Calculated properties

1. CaAl2HfO6 in P4/mmm: HSEsol calculated band gap 3.57 eV
2. MgGeZn2O4 in Ima2, keeping the MgCdZn2O4 lattice: PBEsol calculated band gap 0.97 eV
3. chalcopyrite CuAlS2 in I-42d: PBE calculated band gap 1.67 eV [measured: band gap 3.45 eV]
4. VMoO5 (vanadyl molybdate) in I4mm, at 5 GPa: r2SCAN calculated band gap 0.00 eV [measured: VMoO5 (P4/n) at ambient pressure: optical gap 0.9 eV (direct allowed plot, lower of two edges, photoacoustic spectroscopy)]